DFT results

Bi3Sn2Au4(001) surface (C2/m, #12), 8.1 Å thick film by PET-OMAD-S (machine-learned potential) -> surface energy 0.3 J/m²
monoclinic ZrO2(001) surface, 10.4 Å thick film by SevenNet-l3i5 (machine-learned potential) -> surface energy 1.2 J/m² [measured: ZrO2 (monoclinic, P21/c): mean surface energy = 1.9 J/m² (surface enthalpy, derived from calorimetric data)]
MgLaAgSi2 (I-4m2), (100) surface, 4.2 Å film by DFT-PBEsol -> surface energy 1.2 J/m²
PbHfO3 (P21/m), (010) surface, 6.9 Å film by DFT-PBEsol -> surface energy 0.8 J/m²